First-principles data

## ordered Ga0.5Al0.5N [Pmn21], (001) plane strained biaxially by +1.6%
GGA-PBE results
calculated band gap: 2.6 eV

## Cd3S2Se [P2/m], -2.4% biaxial strain in the (001) plane, other dimensions held
GGA-PBEsol results
mean distance to the nearest neighbour: 2.677 Å
shortest distance from Cd to its first shell of neighbours: 2.646 Å
longest distance from Cd to its first shell of neighbours: 2.745 Å

## Ru3Ga4 [C2/m]
PET-MAD-S 1.6 (machine-learned potential) results
remark: without LO-TO splitting
highest zone-center phonon: 260 cm⁻¹

## ordered ZnS0.5Se0.5 [P-4m2]
PET-MAD-S 1.6 (machine-learned potential) results
energy relative to the R3m order: -2.791 meV/atom

## cubic SrSnO3
GGA-PBE results
energy relative to the Pnma structure: 48.30 meV/atom

## ordered Hf0.5Ti0.5O2 [I-4m2], under uniaxial strain of +2% in the [001] direction
HSE results
calculated band gap: 3.8 eV
measured: Hf0.5Ti0.5O2 (orthorhombic, Pbcn): optical gap = 3.42 eV (film, annealed, indirect allowed transition, XPS Hf:Ti 0.38:0.62, optical absorption)

## EuS [Fm-3m]
GGA-PBEsol results
formation energy: -2.3 eV per atom
measured: formation enthalpy = -443.5 kJ/mol (rock-salt, 298 K)

## WMo2ReSe8 [Pmm2], +2% biaxial strain in the (010) plane
PBE+D3(BJ) results
lattice constant a: 3.317 Å
lattice constant b: 12.61 Å
lattice constant c: 5.785 Å
density: 8.192 g/cm³
mean distance to the nearest neighbour: 2.527 Å
shortest distance from W to its first shell of neighbours: 2.539 Å

## ordered MoS0.5Se1.5 [Pmn21]
r2SCAN+D3(BJ) results
longest distance from S to its first shell of neighbours: 2.407 Å

## L12 Pt3Sn [Pm-3m]
CHGNet 0.3.0 (machine-learned potential) results
bulk modulus: 231 GPa

## PbCdSe2 [P3m1], at a pressure of 2 GPa
GGA-PBEsol results
volume: 32 Å³ per atom

## CoCu2 [I4/mmm]
GGA-PBEsol results
magnetic moment: 0.5 μB per atom

## HfNbSn2S8 [Cm]
DFT-LDA results
volume: 21 Å³ per atom

## Li2PbTiSe4 [Pmm2]
PET-OMat-S (machine-learned potential) results
lowest optical phonon at the zone centre (negative if imaginary): -170.4 cm⁻¹

## VCo3N [Pm-3m], (001) plane strained biaxially by +1.5%
GGA-PBE results
volume: 11 Å³ per atom

## LaSc3N4 [Cmmm]
GGA-PBE results
density: 5.140 g/cm³
mean distance to the nearest neighbour: 2.320 Å
lattice constant a: 6.733 Å
lattice constant b: 9.485 Å
lattice constant c: 3.337 Å
mean distance from the La site to its 6 nearest neighbours: 2.474 Å